harmonic transition-state theory on rev-vdW-DF2 gives the reaction AlCl₃* → AlCl₂* + Cl* on Al-terminated Al₃Ti(110) precovered with 8.6 CH₃ per nm² (surface cell area 1.4 nm²) (remark: this method missed its lab check on clean surfaces' barriers; the surface itself rearranges; the layer rearranges into a lower form than its reference; an adsorbed state may be short-lived; the layer has a lower arrangement that the search missed; the barrier may be far too high, as the path may not begin at the reactant's lowest pose; counts from the reactant's rearranged layer; the top may be too high, as its layer is in a higher form than the reactant's; the layer is metastable; only an estimate, as no saddle converged; may be too fast, as any rise to the separated fragments isn't counted) a lg(k_fwd/s⁻¹) at 200 °C of -9.3, a lg(k_fwd/s⁻¹) at 300 °C of -5.7 and a lg(k_fwd/s⁻¹) at 400 °C of -3.1. r2SCAN+rVV10 on rescaled rev-vdW-DF2 geometries gives outward diffusion of F at the Ir(111) surface (the most weakly bound atom of an adsorbed layer of 10.3 F atoms/nm² (6 per cell), with the others left on the surface, from its most stable site 2.15 to 4.3 Å deep to that on the surface) (remark: not checked against measurements; the saddle leads to a state with a displaced host atom; not the effective barrier, as the route passes a lower minimum that would trap the atom) a transition-state energy relative to the initial state, excluding zero-point energy of 0.04 eV. DFT-HSE06 gives Au_Si in zincblende Si₀.₅Ge₀.₅ (ordered compound, not a random alloy, M_tot(q = -1) = 0 μB, M_tot(q = -2) = 1 μB) (remark: the spin is unsure; the same atoms are lower as another defect) a (2−/−) defect level above the top of the valence band of 0.97 eV and a (2−/−) defect level below the bottom of the conduction band of 0.12 eV. rev-vdW-DF2 gives the band of the O-C stretch of CH3 bonded to O (the lower in wavenumber of 2 such; one mode per cell) at the reacting site after the step O-Hf(OMe)3* + H2O → O-Hf(OH)(OMe)2* + MeOH (earlier: Hf(OMe)4 monomer binds at O-H and loses OMe as MeOH) on α-cristobalite SiO₂(101) surface with 4.9 single silanol groups per nm² (cell area 1.6 nm²) (remark: such values missed their lab check in r2SCAN+rVV10; the product may have lower forms) a harmonic wavenumber of 1072 cm⁻¹.